| formula | symmetry | functional | result |
|---|---|---|---|
| CsAsO3 | P21/c | r²SCAN | electron effective mass me* along the b direction 0.53 m_e; effective electron mass at 27° to the [101] direction 0.59 m_e; effective electron mass at 12° to the [10−1] direction 0.68 m_e |
| EuEr2S4 | Pnma | r²SCAN | electron effective mass me* along the b direction 0.36 m_e; electron effective mass along the c axis 0.75 m_e; electron effective mass along a 1.5 m_e |